First-principles data

According to PET-OMat-S (machine-learned potential), NiMn₆Fe₂Sc₃ (R3̄m, No. 166) has a Hill shear modulus of 26.05 GPa, a modulus of elasticity (Hill average) of 72.36 GPa, a C11 of 114.3 GPa, a C12 of 95.63 GPa, a C13 of 93.08 GPa and a C33 of 228.9 GPa. At the PET-OMat-S (machine-learned potential) level, NbTiZr₄N₆ (Amm2, No. 38) shows a Hill shear modulus of 125.9 GPa, a modulus of elasticity (Hill average) of 320.7 GPa, a VRH Poisson's ratio of 0.274, a speed of sound (longitudinal, polycrystalline) of 7.555 km s⁻¹, a S-wave velocity of the polycrystalline material of 4.216 km s⁻¹ and a θD^el of 618.7 K. At the MACE-MPA-0 (machine-learned potential) level, ScHfYTi5 (Amm2) shows a Hill shear modulus of 34.29 GPa, a modulus of elasticity (Hill average) of 91.10 GPa, a VRH Poisson's ratio of 0.329, a speed of sound (longitudinal, polycrystalline) of 4.836 km s⁻¹, a S-wave velocity of the polycrystalline material of 2.444 km s⁻¹ and a θD^el of 300.8 K. At the PET-OMat-S (machine-learned potential) level, GaMnCo₂ (Pm3̄m, No. 221) shows a Hill shear modulus of 83.45 GPa, a modulus of elasticity (Hill average) of 216.4 GPa, a highest Γ-point phonon frequency of the simulation cell of 291.5 1/cm, an energy relative to the ordered Fm3̄m structure of 43.95 meV per atom, a VRH Poisson's ratio of 0.297 and a speed of sound (longitudinal, polycrystalline) of 5.795 km s⁻¹.